RhTa, (001)-oriented film, ~11 Å slab cut parallel to {0001} of the hexagonal parent structure, with Ir occupying the outermost Rh sites by HSE06 → theoretical VBM–CBM gap 0.00 eV
orthorhombic SnMnCs2Te4 (0 0 1) (space group Fddd), slab thickness = 6.3 Å by HSE06 → highest spin magnetic moment among all atomic sites 4.536 Bohr magnetons